{"compound": "Yb2S3", "space_group": "Ia-3", "method": "DFT (r2SCAN)", "remark": "the magnetic order is undecided", "largest atomic moment [μB]": 0.74, "magnetisation [T]": 0.09, "lead of parallel spins over the best other order [meV per magnetic atom]": -9}